YAu3F12 (R-3c) | r²SCAN | rate of change of the band gap with pressure: 31.4 meV/GPa | calculated bandgap volume deformation potential αV: -1.41 eV | calculated rate of change of the minimum vertical gap with the natural logarithm of volume: -1.41 eV | incompressibility K: 45.0 GPa
Sr2YInS5 (Cmc21) | r²SCAN | zz component of the Y electric-field-gradient tensor in its principal axis system: -2.36 ×10²¹ V/m² | ηQ(Y): 0.52 | zz component of the In electric-field-gradient tensor in its principal axis system: 15.8 ×10²¹ V/m² | ηQ(In): 0.67 | In quadrupolar coupling constant CQ (absolute value): 296 MHz | highest In NQR frequency: 47.4 MHz
HoRuGe (Pnma) | r²SCAN | formation enthalpy: -0.8 eV atom⁻¹
Mg2AgZn3 (R-3m) | r²SCAN | average QTAIM atomic volume of Mg: 6.8 Å3 | average QTAIM atomic volume of Ag: 26.0 Å3 | average QTAIM atomic volume of Zn: 20.1 Å3